First-principles data

YLuCu<sub>2</sub>C<sub>2</sub> (#69)
functional: vdW-DF
remark: doubtful: it includes the strain energy of another functional's geometry
formation energy referenced to the P42/mmc phases of YCuC and LuCuC: 1.355 meV atom⁻¹